Within mTASK, AlF$_{6}$NiTl (P312, #149) ((0001) plane strained biaxially by +2.4%) is found to have a largest single-site spin moment (m$_{max}$) of 1.845 Bohr magnetons. Bi$_{5}$Ca$_{4}$O$_{13}$V (Pm, #6) was studied in PBE+U, where its largest single-site spin moment (m$_{max}$) equals 1.890 Bohr magnetons.